Calculated properties

Cl_Te in free-standing monolayer 2H-WTe2; r2SCAN+rVV10; favored charge state with the Fermi energy at the gap centre 1 e
I adatom on free-standing monolayer 2H-WS2; hybrid DFT (HSE06); favored charge state with the Fermi energy at the gap centre 0.00 e; largest stable q (signed) 0.00 e; most negative stable charge state -1 e
vanadium on Mo's site beside a vacancy of Se in free-standing monolayer 2H-MoSe2; r2SCAN+rVV10; favored charge state with the Fermi energy at the gap centre -1 e
C_S defect in a free-standing 1T-ZrS2 monolayer; r2SCAN+rVV10; favored charge state with the Fermi energy at the gap centre 0.00 e